Calculated properties

DFT-PBEsol predicts that a (11-20)-oriented Hf4C3N surface [No. 166] (d_slab = 6.5 Å) has a work function of 3.35 eV.
DFT-PBE gives a (010)-oriented MnP-type molybdenum monoarsenide surface (d_slab = 10.1 Å) a work function of 4.35 eV.
DFT-PBEsol gives a (010)-oriented PtNiGeSi surface [No. 11] (d_slab = 3.5 Å) (remark: doubtful) a work function of 4.60 eV.
DFT-PBEsol gives a (100)-oriented niobium diphosphide surface [No. 12] (d_slab = 3.9 Å) a work function of 4.02 eV.
DFT-PBE gives a thin (111)-oriented layer of Ag3Zn (~9 Å thick, outermost Ag replaced by Pt) a work function of 5.17 eV.
DFT-r2SCAN predicts that a (11-20)-oriented copper chromium diselenide surface [No. 160] (d_slab = 3.7 Å) has a work function of 5.04 eV.
DFT-PBE gives a (001)-oriented NbPSe surface [No. 71] (d_slab = 12.4 Å) a work function of 5.04 eV.
DFT (LDA) gives a (100)-oriented Mn2AlAs surface [No. 4] (d_slab = 14.1 Å) a work function of 4.31 eV.
DFT-PBE predicts that a (11-20)-oriented PdAu surface [No. 166] (d_slab = 10.1 Å) has a work function of 5.05 eV.
PBE+D3(BJ) predicts that a 2D form of iron monosulfide [No. 129] (1 ML) has a work function of 4.79 eV.
DFT-PBE gives a (110)-oriented NbTaMo2 surface [No. 225] (d_slab = 6.8 Å) a work function of 4.60 eV.
DFT-PBEsol predicts that a (010)-oriented Ta3Nb2C5 surface [No. 71] (d_slab = 8.9 Å) has a work function of 3.66 eV.
DFT-r2SCAN gives Zn incorporated on the Bi sublattice (ZnBi) in a sheet of dibismuth tritelluride (doped with 25% zinc) (remark: doubtful) a work function of 5.70 eV.
DFT-PBE predicts that a (100)-oriented TaZrCu surface [No. 107] (d_slab = 7.2 Å) has a work function of 3.42 eV.
DFT-PBEsol predicts that a (100)-oriented CoNiAl2 surface [No. 51] (d_slab = 4.0 Å) has a work function of 4.77 eV.
optB88-vdW gives a thin (001)-oriented layer of tantalum(IV) carbide (~11 Å thick, outermost Ta replaced by Nb) a work function of 3.91 eV.